Simulation summary

With DFT-PBE, we obtain for MnPdPtNi (Pmmm) a density of states at the Fermi level of 0.809 states/eV per atom, a mean Fermi velocity of 3.490 10⁵ m/s, a spin polarisation near the Fermi level of -12.52 % and a largest spin moment on one atom of 3.651 μB.
With DFT-PBE, we obtain for Ce2YLuO6 (Pm) a mean distance from the Ce site to its 7 nearest neighbours of 2.463 Å.
Calculations on Sb4Se3Te3 (Pm) ([100] axis strained uniaxially by -1%) with DFT (LDA) yield a theoretical smallest direct gap of 0.446 eV.
With DFT-PBEsol, we obtain for IrCo7 (Fmmm) a density of states within about 0.2 eV of the Fermi level of 1.419 states/eV per atom, a spin polarisation near the Fermi level of -36.86 % and a largest spin moment on one atom of 1.685 μB.
Calculations on Cs2LiCrF6 (P-3m1) with PBE+U yield a lattice constant a of 6.361 Å and a lattice constant c of 5.194 Å. In experiments on it, a = 6.248, c = 5.106 Å (2L elpasolite, Cs2LiGaF6 type).
With PET-OMat-S (machine-learned potential), we obtain for SnSiGe2 (P3m1) (biaxial ε∥ = -0.8%, (0001) plane) an energy relative to the unstrained cell of 1.281 meV/atom and a mean in-plane stress, positive in tension of -0.986 GPa.
Calculations on PbGeZrTiO6 (Pmm2) (on the lattice of SnPbZrTiO6) with DFT-PBE yield an electron effective mass of 0.42 electron masses.
With DFT (LDA), we obtain for NaLiTa2O6 (Pmm2) an electron effective mass of 0.45 electron masses.